First-principles data

Within r²SCAN ΔSCF, an O atom (neighbours Zn at 2.02 Å (which has 4 O), Zn at 2.03 Å (4 O), Zn at 2.08 Å (4 O), In at 2.17 Å (6 O)) in amorphous In-Zn oxide (In:Zn = 1:3) (defect-free, quenched sample 4) (remark: not checked against measurements; a learned potential made the glass) is found to have an O 1s core-level shift (CLS) from the mean O binding energy in the pristine film of 0.26 eV.

Within r²SCAN ΔSCF on r²SCAN+rVV10 geometries, an O atom (in a molecule with no bond to the surface; bonded to C; accepting 2 H bonds from O) of intact adsorbed 2,2,6,6-tetramethyl-3,5-heptanedione (enol) on hydroxylated α-cristobalite SiO2(101) (single silanols, 4.9 OH/nm²) (coverage 0.61 per nm²) (remark: not checked against measurements) is found to have a core-level O 1s binding-energy shift (relative to O bonded to C in gaseous Hthd) of 0.81 eV, an initial-state part of the O 1s shift (relative to O bonded to C in gaseous Hthd) of 1.43 eV and a final-state (screening) part of the O 1s shift (relative to O bonded to C in gaseous Hthd) of -0.62 eV.

Within HSE06 ΔSCF, an O atom (bonded to 2 Si at 1.63 to 1.64 Å with an angle of 132°; 6.9 Å from the defect's centre; 6.0 Å into the amorphous SiO2 from the interface) at interstitial H (charge -1; 3.0 Å into the amorphous SiO2 from the interface) in a stack of amorphous HfO2 on an amorphous SiO2 substrate (remark: atoms' shifts narrowly missed their lab check; one small model of the interface; includes a wider rearrangement of the stack) is found to have an EB(O 1s, with defect) − EB(O 1s, same atom without defect) of -0.04 eV.

Within HSE06 ΔSCF, an O atom (bonded to 1 H at 0.97 Å, 1 Zn at 2.03 Å and 2 In at 2.12 to 2.33 Å; bonded to the added H; 5.4 Å into the amorphous InGaZnO4 from the interface) at Al on Ga's site with added H (charge +1; 6.1 Å into the amorphous InGaZnO4 from the interface) in a stack of amorphous HfO2 on an amorphous InGaZnO4 substrate (remark: atoms' shifts narrowly missed their lab check; one small model of the interface) is found to have an O 1s CLS vs. mean BE inside defect-free a-InGaZnO4 of 2.12 eV.

An O atom (bonded to C and Hf; accepting an H bond from N; one of 4 alike) of intact adsorbed Hf(OMe)4 on β-Si3N4(0001) with 6.0 NH2 and 6.0 NH per nm² (coverage 0.67 per nm²) was studied in PBEsol ΔSCF on r²SCAN+rVV10 geometries (remark: not checked against measurements), where its ΔBE(O 1s) vs. O bonded to C and Hf in Hf(OMe)4(g) equals -1.64 eV.

Within LAK ΔSCF on r²SCAN geometries, an O atom (neighbours Ga at 1.82 Å (which has 4 O), In at 2.19 Å (5 O), In at 2.22 Å (5 O)) in amorphous InGaZnO4 with a low mass density of 4.75 g cm⁻³ (defect-free, quenched sample 4) (remark: not checked against measurements; a learned potential made the glass) is found to have an O 1s core-level shift (CLS) from the mean O binding energy in the pristine film of -0.55 eV.

Within HSE06 ΔSCF on r²SCAN geometries, an O atom (of a hydroxyl; neighbours Zn at 2.11 Å (which has 4 O), In at 2.28 Å (5 O), In at 2.48 Å (5 O); H at 0.982 Å; 0.98 Å from the defect) at interstitial H (charge +1; as a hydroxyl; nearest metals In at 2.5 Å, Zn at 2.7 Å, In at 2.8 Å, Ga at 2.9 Å and In at 3.1 Å) in amorphous 2:1:2 indium-gallium-zinc oxide (remark: a learned potential made the glass; without the cell's charged background, about 0.2 eV higher per unit of positive charge) is found to have an O 1s core-level shift (CLS) from the mean O binding energy in the pristine film of 1.21 eV.

An O atom (bonded to 3 Al at 1.85 to 1.90 Å; 2.4 Å from the defect's centre; 1.3 Å into the amorphous Al2O3 from the interface at the N face (000-1) of Al0.25Ga0.75N) at an O vacancy (charge +1; spin moment 1 μB; 3.2 Å into the amorphous Al2O3 from the interface at the N face (000-1) of Al0.25Ga0.75N) in a stack of Al2O3/Al0.25Ga0.75N(0001) was studied in PBEsol ΔSCF on HSE06 geometries (remark: atoms' shifts narrowly missed their lab check; one small model of the interface; the glass has partly ordered; the mean of any spin-split line), where its O 1s CLS vs. mean BE inside defect-free a-Al2O3 equals 0.77 eV.

The (F(O)–H(i)) defect complex in anatase titanium(IV) oxide (charge +2, atom: O with 1 H at 0.98 Å and 3 Ti at 2.08 to 2.19 Å, 1.0 Å from the defect) was studied in HSE06 ΔSCF on r²SCAN geometries (remark: such values missed their lab check), where its O 1s XPS chemical shift relative to the defect-free host equals 1.95 eV.

Within r²SCAN ΔSCF, an O atom (neighbours Zn at 1.86 Å (which has 4 O), Zn at 1.88 Å (4 O), In at 2.05 Å (5 O); 2.45 Å from the defect) at interstitial H (charge -1; as H on metal; nearest metals In at 1.9 Å, In at 2.1 Å, In at 3.0 Å, Zn at 3.3 Å and Ga at 3.6 Å) in amorphous In-Ga-Zn oxide (In:Ga:Zn = 4:2:3) (remark: not checked against measurements; a learned potential made the glass; usually not the lowest form at this charge; without the cell's charged background, about 0.2 eV higher per unit of positive charge) is found to have an O 1s core-level shift (CLS) from the mean O binding energy in the pristine film of -0.63 eV.

Within LAK ΔSCF on r²SCAN geometries, an O atom (neighbours Zn at 1.97 Å (which has 4 O), Zn at 2.01 Å (5 O), Zn at 2.05 Å (5 O), In at 2.10 Å (6 O)) in amorphous 1:3:6 indium-gallium-zinc oxide (defect-free, quenched sample 1) (remark: not checked against measurements; a learned potential made the glass) is found to have an O 1s core-level shift (CLS) from the mean O binding energy in the pristine film of -0.38 eV.

Within r²SCAN ΔSCF on r²SCAN+rVV10 geometries, an O atom (in C5HF6O2; bonded to C, and to Hf of the surface; one of 2 alike) of reacted hexafluoroacetylacetone (enol) (split into C5HF6O2 (on Hf) and H (on O)) on (-111)-oriented monoclinic HfO2 after surface hydroxylation (2.3 × 10¹⁴ terminal and 2.3 × 10¹⁴ bridging OH groups/cm²) (coverage 0.76 per nm²) (remark: not checked against measurements; other products may be lower) is found to have a core-level O 1s binding-energy shift (relative to O bonded to C in gaseous Hhfac) of -1.68 eV, an initial-state part of the O 1s shift (relative to O bonded to C in gaseous Hhfac) of -0.33 eV and a final-state (screening) part of the O 1s shift (relative to O bonded to C in gaseous Hhfac) of -1.35 eV.

Within HSE06 ΔSCF on r²SCAN geometries, an O atom (neighbours Ga at 1.94 Å (which has 5 O), Zn at 2.05 Å (4 O), In at 2.21 Å (5 O), In at 2.23 Å (6 O); 2.57 Å from the defect) at an O vacancy (charge +2; the missing O was bonded to 3 In and 1 Zn; nearest metals Zn at 2.1 Å, In at 2.4 Å, In at 2.7 Å, In at 2.8 Å and Ga at 3.2 Å) in amorphous 4:1:1 indium-gallium-zinc oxide (remark: not checked against measurements; a learned potential made the glass; includes a lasting rearrangement of the glass; without the cell's charged background, about 0.2 eV higher per unit of positive charge) is found to have an O 1s core-level shift (CLS) from the mean O binding energy in the pristine film of 0.74 eV.

Within HSE06 ΔSCF, an O atom (bonded to 1 C at 1.45 Å and 1 Si at 1.62 Å with an angle of 126°; 0.6 Å into the amorphous SiO2 from the interface at the C face (000-1) of 4H-SiC) in a stack of SiO2 on the (0001) and (000-1) surfaces of 4H-SiC (remark: atoms' shifts narrowly missed their lab check; one small model of the interface) is found to have an O 1s XPS peak shift towards higher binding energy from the average position inside the amorphous SiO2 of -0.36 eV.

A H(i) center in magnesium monoxide (charge +1, atom: O with 1 H at 0.98 Å and 6 Mg at 2.17 to 2.29 Å, 1.0 Å from the defect) was studied in HSE06 ΔSCF on r²SCAN geometries (remark: such values missed their lab check; r2SCAN's shift here is over 25% off that measured for like bonds), where its O 1s XPS chemical shift relative to the defect-free host equals 3.27 eV.

Within PBEsol ΔSCF on HSE06 geometries, an O atom (bonded to 2 Si at 1.60 to 1.74 Å with an angle of 120°; 2.3 Å from the defect's centre; 0.6 Å into the amorphous SiO2 from the interface) at interstitial H (charge -1; at the interface) in a stack of SiO2 on Si(001) (model 2) (remark: atoms' shifts narrowly missed their lab check; one small model of the interface) is found to have an O 1s CLS vs. mean BE inside defect-free a-SiO2 of -2.05 eV, an initial-state O 1s CLS vs. the mean line of the defect-free a-SiO2 interior of -0.85 eV and a final-state contribution to the O 1s core-level shift relative to the mean line inside defect-free amorphous SiO2 of -1.20 eV.

An O atom (bonded to H and C; donating an H bond to O) of intact adsorbed acetylacetone (enol) on 0.5 ML O(3-fold hollow)/Mo(110)-(2×1) (coverage 0.89 per nm²) was studied in r²SCAN ΔSCF on r²SCAN+rVV10 geometries (remark: not checked against measurements; at best metastable, as a reacted form is lower), where its core-level O 1s binding-energy shift (relative to O bonded to H and C in gaseous Hacac, after adding the adsorbate-free surface's work function) equals -0.77 eV, its initial-state part of the O 1s shift (relative to O bonded to H and C in gaseous Hacac, after adding the adsorbate-free surface's work function) equals 1.67 eV and its final-state (screening) part of the O 1s shift (relative to O bonded to H and C in gaseous Hacac, after adding the adsorbate-free surface's work function) equals -2.44 eV.

Within HSE06 ΔSCF on r²SCAN geometries, the O atom (of those within 4 Å) whose 1s level changes most at an O vacancy (charge 0) in amorphous gallium zinc oxide with an atomic Ga:Zn ratio of 1:5 (remark: not checked against measurements; a learned potential made the glass) is found to have a site-averaged O 1s CLS (8 sites, site BE minus mean O BE in the defect-free film) of -0.30 eV, an Eb(O 1s, lowest of 8 sites) − Eb(O 1s, defect-free film mean) of -0.90 eV, an O 1s binding energy minus its mean over O atoms in the defect-free film, highest of 8 sites of 0.33 eV and an O 1s binding energy shift scatter (1σ, 8 sites) of 0.41 eV.

Within r²SCAN ΔSCF on HSE06 geometries, an O atom (bonded to 1 Al at 1.75 Å and 2 Hf at 2.01 to 2.56 Å; 3.1 Å from the defect's centre; 1.3 Å into the amorphous Al2O3 from the interface) at an O vacancy (charge 0; 0.5 Å into the amorphous Al2O3 from the interface) in a stack of amorphous HfO2 on an amorphous Al2O3 substrate (remark: atoms' shifts narrowly missed their lab check; one small model of the interface) is found to have an EB(O 1s, with defect) − EB(O 1s, same atom without defect) of -0.25 eV.

An O atom (bonded to 1 Ti at 1.93 Å and 2 Zr at 2.04 to 2.17 Å; 1.9 Å into the monoclinic ZrO2(010) from the electrode's outer plane) in a stack of metal-insulator-metal stack of monoclinic (010) ZrO2 with (001) TiN electrodes and an additional oxygen dose of 5.5 × 10¹⁴ atoms/cm² was studied in LAK ΔSCF on r²SCAN geometries (remark: atoms' shifts narrowly missed their lab check; one small model of the interface; the shift's zero is unsure by a few tenths of an eV), where its oxygen 1s binding energy minus its average over the monoclinic ZrO2(010) region 3 to 5.5 Å away from the metal equals -0.41 eV.

Within PBEsol ΔSCF on HSE06 geometries, an O atom (bonded to 2 Si at 1.59 to 1.76 Å with an angle of 162°; 2.2 Å from the defect's centre; 2.5 Å into the amorphous Si4O5N2 from the interface) at interstitial H (charge -1; 4.2 Å into the amorphous Si4O5N2 from the interface) in a stack of Si4O5N2 on (001) silicon (remark: atoms' shifts narrowly missed their lab check; one small model of the interface) is found to have an O 1s CLS vs. mean BE inside defect-free a-Si4O5N2 of -1.67 eV, an initial-state O 1s CLS vs. the mean line of the defect-free a-Si4O5N2 interior of -1.24 eV and a final-state contribution to the O 1s core-level shift relative to the mean line inside defect-free amorphous Si4O5N2 of -0.43 eV.

An O atom (bonded to 3 Al at 1.81 to 1.83 Å; 2.4 Å from the defect's centre; 3.9 Å into the amorphous Al2O3 from the interface) at an O vacancy (charge 0; 5.2 Å into the amorphous Al2O3 from the interface) in a stack of amorphous ZrO2 on an amorphous Al2O3 substrate was studied in HSE06 ΔSCF (remark: atoms' shifts narrowly missed their lab check; one small model of the interface; includes this model's interface dipole), where its O 1s CLS vs. mean BE inside defect-free a-ZrO2 equals 0.98 eV.

Within HSE06 ΔSCF on r²SCAN+rVV10 geometries, an O atom (bonded to H and C, and to Al of the surface) of intact adsorbed iPrOH on AlN(10-10) (clean surface) (coverage 1.08 per nm²) (remark: not checked against measurements; at best metastable, as a reacted form is lower) is found to have a core-level O 1s binding-energy shift (relative to O bonded to H and C in gaseous iPrOH) of 0.97 eV.

An O atom (bonded to 3 Al at 1.80 to 1.87 Å; 4.6 Å into the amorphous Al2O3 from the interface) in a stack of amorphous Al2O3 on an amorphous Si3N4 substrate was studied in r²SCAN ΔSCF on HSE06 geometries (remark: atoms' shifts narrowly missed their lab check; one small model of the interface), where its O 1s XPS peak shift towards higher binding energy from the average position inside the amorphous Al2O3 equals -0.46 eV.

Within PBEsol ΔSCF on r²SCAN+rVV10 geometries, an O atom (in C2H5O; bonded to C, and to 3 Ru of the surface) of reacted MeCHO (turned into C2H5O (with H from the slab, on Ru)) on Ru(0001), with a full layer of H in fcc hollows (coverage 0.99 per nm²) (remark: not checked against measurements; other products may be lower) is found to have a core-level O 1s binding-energy shift (relative to O bonded to C in gaseous MeCHO, after adding the adsorbate-free surface's work function) of -1.97 eV.

Within r²SCAN ΔSCF, the (P(Ge)–O(i)) defect complex in germanium (at the measured lattice, charge +1, atom: O with 1 P at 1.57 Å and 1 Ge at 1.84 Å, part of the defect) (remark: such values missed their lab check; one k-point can split like atoms by about 0.3 eV) is found to have an O 1s core-level shift with respect to the oxygen interstitial in the 0 charge state of 1.67 eV, an initial-state O 1s binding-energy shift with respect to the O interstitial with charge 0 of 1.36 eV and a final-state relaxation contribution to the O 1s BE shift (reference: O interstitial at charge 0) of 0.31 eV.

An O atom (in C5H7O; bonded to C, and to Si of the surface) of reacted acetylacetone (enol) (split into C5H7O (on Si) and OH (on Si)) on p(2×2) asymmetric-dimer reconstruction of clean Si(100) (coverage 0.85 per nm²) was studied in r²SCAN ΔSCF on r²SCAN+rVV10 geometries (remark: not checked against measurements; other products may be lower; less sure, as electrons probably drifted into a level that the hole pulls down), where its O 1s core-level shift vs. C-bonded O in gaseous Hacac equals 0.56 eV and its final-state (screening) part of the O 1s shift (relative to O bonded to C in gaseous Hacac) equals -2.40 eV.

Within LAK ΔSCF on r²SCAN geometries, an O atom (of a hydroxyl; neighbours Ga at 1.91 Å (which has 4 O), Zn at 2.00 Å (4 O); H at 0.968 Å; 0.97 Å from the defect) at interstitial H (charge +1; as a hydroxyl; nearest metals Ga at 2.4 Å, Zn at 2.5 Å, Ga at 3.2 Å, In at 3.3 Å and In at 3.6 Å) in amorphous 1:1:2 indium-gallium-zinc oxide (remark: a learned potential made the glass; without the cell's charged background, about 0.2 eV higher per unit of positive charge) is found to have an O 1s core-level shift (CLS) from the mean O binding energy in the pristine film of 2.43 eV.

Within LAK ΔSCF on r²SCAN geometries, an O atom (neighbours Zn at 2.05 Å (which has 4 O), Ga at 2.08 Å (4 O), In at 2.16 Å (6 O), In at 2.19 Å (6 O); 3.81 Å from the defect) at interstitial H (charge -1; as H on metal; nearest metals Ga at 1.8 Å, In at 2.1 Å, Zn at 2.6 Å, Zn at 2.7 Å and In at 3.0 Å) in amorphous In-Ga-Zn oxide (In:Ga:Zn = 2:1:1) (remark: not checked against measurements; a learned potential made the glass; usually not the lowest form at this charge; without the cell's charged background, about 0.2 eV higher per unit of positive charge) is found to have an O 1s core-level shift (CLS) from the mean O binding energy in the pristine film of -0.27 eV.

An O atom (bonded to H and C) of intact adsorbed acetic acid on GaAs(110) (clean surface) (coverage 0.74 per nm²) was studied in HSE06 ΔSCF on r²SCAN+rVV10 geometries (remark: not checked against measurements; less sure, as electrons probably drifted into a level that the hole pulls down), where its O 1s core-electron binding energy shift (ΔCEBE) relative to the O with bonded neighbours H and C in AcOH vapour equals -1.14 eV.

Within PBEsol ΔSCF on HSE06 geometries, an O atom (bonded to 1 Si at 1.61 Å and 1 Hf at 2.01 Å with an angle of 141°; 0.1 Å into the amorphous SiO2 from the SiO2/HfO2 interface nearest the channel's lower face) in a stack of HfO2/SiO2/Si(001) (remark: atoms' shifts narrowly missed their lab check; one small model of the interface) is found to have an O 1s binding energy shift with respect to the average peak position within the amorphous SiO2 on the upper surface of the channel of -1.32 eV, an initial-state term of the O 1s XPS chemical shift, measured from the mean peak position within the amorphous SiO2 layer on the upper channel surface of -0.69 eV and a final-state shift ΔE_final(O 1s) from the mean line inside the a-SiO2 on the upper channel surface of -0.63 eV.

N on O's site in beta-Ga2O3 (C2/m) (charge -1, on the O site with 4 Ga at 1.87 to 2.07 Å, atom: O with 4 Ga at 1.84 to 2.15 Å, 2.7 Å from the defect) was studied in HSE06 ΔSCF on r²SCAN geometries (remark: such values missed their lab check), where its ΔEB(O 1s) relative to the same site in the perfect lattice equals -0.71 eV and its O 1s XPS chemical shift vs. the mean of all oxygen sites in the defect-free crystal equals -0.61 eV.